Simulation summary

## NiPt₂Fe (space group P4/mmm, No. 123), (001) in-plane biaxial strain of -0.75%
DFT (PBEsol) results
near-Fermi-level density of states (DOS, window half-width ≈ 0.2 eV): 0.905 states/eV per atom
⟨v_F⟩: 3.216 10⁵ m/s
DOS spin polarization near E_F: -54.05 %
highest spin magnetic moment among all atomic sites: 3.153 Bohr magnetons
energy relative to the unstrained structure: 1.697 meV/atom
average in-plane stress (σ_xx + σ_yy)/2 (tensile > 0): -2.676 GPa

## SnCuAu₂Te₄ (space group I4̄2m, No. 121)
vdW-DF2 results
near-Fermi-level density of states (DOS, window half-width ≈ 0.2 eV): 0.456 states/eV per atom

## GaZnTiZr (space group I4̄m2, No. 119), (001)-plane biaxial strain: -3.6%, cell clamped out of plane
v2-sregTM results
near-Fermi-level density of states (DOS, window half-width ≈ 0.2 eV): 0.735 states/eV per atom
⟨v_F⟩: 3.520 10⁵ m/s

## NbRbH₆ (space group Pmmm, No. 47), at p = 2.5 GPa
rVV10 results
near-Fermi-level density of states (DOS, window half-width ≈ 0.2 eV): 0.332 states/eV per atom

## AuSrAs (space group P6̄m2, No. 187), (0001) in-plane biaxial strain of -1.2%
DFT-LDA results
near-Fermi-level density of states (DOS, window half-width ≈ 0.2 eV): 0.277 states/eV per atom
⟨v_F⟩: 4.068 10⁵ m/s
energy relative to the unstrained structure: 4.866 meV/atom
average in-plane stress (σ_xx + σ_yy)/2 (tensile > 0): -2.717 GPa

## Ni₂VSi (space group P2₁/m, No. 11)
SCAN+rVV10 results
near-Fermi-level density of states (DOS, window half-width ≈ 0.2 eV): 0.607 states/eV per atom

## Pd₅Pt₂Co₃ (space group P4/mmm, No. 123)
HSE06 hybrid DFT results
near-Fermi-level density of states (DOS, window half-width ≈ 0.2 eV): 0.337 states/eV per atom
DOS spin polarization near E_F: -33.43 %
highest spin magnetic moment among all atomic sites: 2.410 Bohr magnetons

## Cu₃Ir (space group C2/m, No. 12), fixed IrNi₃ cell
vdW-DF-C09 results
near-Fermi-level density of states (DOS, window half-width ≈ 0.2 eV): 0.620 states/eV per atom
⟨v_F⟩: 4.224 10⁵ m/s

## Ni5B2 (space group Cmmm)
rVV10 results
near-Fermi-level density of states (DOS, window half-width ≈ 0.2 eV): 0.869 states/eV per atom
DOS spin polarization near E_F: -22.29 %
highest spin magnetic moment among all atomic sites: 0.501 Bohr magnetons
magnetocrystalline anisotropy energy (positive for an easy axis): -0.020 meV/atom
K_u: -0.334 MJ/m³
orbital contribution to the magnetic moment of the most magnetic element: 0.016 Bohr magnetons

## Au₇Ir (space group Fm3̄m, No. 225)
OFR2 results
near-Fermi-level density of states (DOS, window half-width ≈ 0.2 eV): 0.551 states/eV per atom

## Fe₂Ca₂N₃ (space group C2/m, No. 12), -2.4% strain applied along the [010] axis
DFT (PBEsol) results
near-Fermi-level density of states (DOS, window half-width ≈ 0.2 eV): 0.592 states/eV per atom
energy relative to the unstrained structure: 3.151 meV/atom
longitudinal stress in uniaxial tension (+) or compression (−): -3.410 GPa

## Pt₂Mg₄YSr (space group Amm2, No. 38)
mBEEF results
near-Fermi-level density of states (DOS, window half-width ≈ 0.2 eV): 0.568 states/eV per atom

## CoCa₂O₃ (space group Immm, No. 71)
vdW-DF2 results
near-Fermi-level density of states (DOS, window half-width ≈ 0.2 eV): 0.445 states/eV per atom
DOS spin polarization near E_F: -96.66 %
highest spin magnetic moment among all atomic sites: 0.879 Bohr magnetons

## HgMg₄Te₅ (space group R3̄m, No. 166)
MS-PBEl results
near-Fermi-level density of states (DOS, window half-width ≈ 0.2 eV): 0.213 states/eV per atom

## NiCaO (space group P4₂/mmc, No. 131), fixed CaNiN cell
DFT-LDA results
remark: doubtful: the average over energy may be far from the value at the Fermi level itself, and can even change the other way
near-Fermi-level density of states (DOS, window half-width ≈ 0.2 eV): 0.362 states/eV per atom

## NbWTe4, sheet
DFT (PBEsol) results
near-Fermi-level density of states (DOS, window half-width ≈ 0.2 eV): 0.714 states/eV per atom

## Ni₃Fe₄Mn (space group C2, No. 5)
DFT (PBEsol) results
remark: doubtful
near-Fermi-level density of states (DOS, window half-width ≈ 0.2 eV): 1.003 states/eV per atom
DOS spin polarization near E_F: -29.95 %
highest spin magnetic moment among all atomic sites: 2.540 Bohr magnetons

## hexagonal gallium(II) telluride, at p = 8 GPa
DFT-LDA results
near-Fermi-level density of states (DOS, window half-width ≈ 0.2 eV): 0.040 states/eV per atom

## Rh2B3 (space group P63/mmc)
r2SCAN meta-GGA results
near-Fermi-level density of states (DOS, window half-width ≈ 0.2 eV): 0.386 states/eV per atom

## SnGe7C2 (space group I-4m2), +0.75% uniaxial strain along [100]
DFT (PBEsol) results
remark: doubtful
near-Fermi-level density of states (DOS, window half-width ≈ 0.2 eV): 0.165 states/eV per atom

## HfVCoSi2 (space group I-4m2), on the lattice of HfZrCoSi2
DFT (PBEsol) results
near-Fermi-level density of states (DOS, window half-width ≈ 0.2 eV): 1.123 states/eV per atom
DOS spin polarization near E_F: 53.28 %
highest spin magnetic moment among all atomic sites: 1.958 Bohr magnetons
magnetocrystalline anisotropy energy (positive for an easy axis): 0.096 meV/atom
K_u: 0.951 MJ/m³
orbital contribution to the magnetic moment of the most magnetic element: -0.072 Bohr magnetons

## Cd₄PdCa₅ (space group P4/mmm, No. 123)
OFR2 results
remark: doubtful: the k-mesh, or the interpolation on it, may be too coarse
near-Fermi-level density of states (DOS, window half-width ≈ 0.2 eV): 0.683 states/eV per atom

## Al₃TaTi₂ (space group Cmmm, No. 65), ε = -3.6% along [100], all other strain components zero
AM05 results
near-Fermi-level density of states (DOS, window half-width ≈ 0.2 eV): 0.680 states/eV per atom

## AgNi₃Al₄ (space group P4̄m2, No. 115), -0.8% strain applied along the [001] axis
HSE06 hybrid DFT results
near-Fermi-level density of states (DOS, window half-width ≈ 0.2 eV): 0.238 states/eV per atom

## Mo5Ni4 (space group I4/mmm), +2% uniaxial strain along [110], other dimensions held
DFT (PBEsol) results
near-Fermi-level density of states (DOS, window half-width ≈ 0.2 eV): 0.938 states/eV per atom
energy relative to the unstrained structure: 5.161 meV/atom
longitudinal stress in uniaxial tension (+) or compression (−): 6.424 GPa

## CoRu₇ (space group Fm3̄m, No. 225)
HSE12 results
near-Fermi-level density of states (DOS, window half-width ≈ 0.2 eV): 0.718 states/eV per atom

## Ni₂Ru₃Mo (space group Amm2, No. 38), +2% strain applied along the [100] axis
r2SCAN meta-GGA results
near-Fermi-level density of states (DOS, window half-width ≈ 0.2 eV): 1.023 states/eV per atom
energy relative to the unstrained structure: 6.662 meV/atom
longitudinal stress in uniaxial tension (+) or compression (−): 8.197 GPa

## MoSiO2 (space group P3m1), at 1 GPa
rev-vdW-DF2 results
near-Fermi-level density of states (DOS, window half-width ≈ 0.2 eV): 0.320 states/eV per atom
⟨v_F⟩: 5.602 10⁵ m/s

## Al₂FeTi₄O (space group P3̄m1, No. 164)
DFT-LDA results
near-Fermi-level density of states (DOS, window half-width ≈ 0.2 eV): 0.680 states/eV per atom
highest spin magnetic moment among all atomic sites: 0.006 Bohr magnetons

## AlRh₂Ta (space group P4/mmm, No. 123)
LAK results
near-Fermi-level density of states (DOS, window half-width ≈ 0.2 eV): 0.456 states/eV per atom
⟨v_F⟩: 6.420 10⁵ m/s

## Y₅AsSe₄ (space group Immm, No. 71)
r2SCAN meta-GGA results
near-Fermi-level density of states (DOS, window half-width ≈ 0.2 eV): 0.439 states/eV per atom

## SnSb (tin antimonide) (space group R3m, No. 160)
rVV10 results
near-Fermi-level density of states (DOS, window half-width ≈ 0.2 eV): 0.144 states/eV per atom
Voigt–Reuss–Hill shear modulus: 13.59 GPa
Young's modulus (Voigt–Reuss–Hill average): 35.42 GPa
elastic constant C11: 60.12 GPa
elastic constant C12: 22.32 GPa
elastic constant C13: 17.05 GPa